Formula, Space group, Method, Remark, E − E(P4/mbm ordering) [meV atom⁻¹]
WReO₆, P4/mmm, DFT-r2SCAN, doubtful: it includes the strain energy of another functional's geometry, 3.590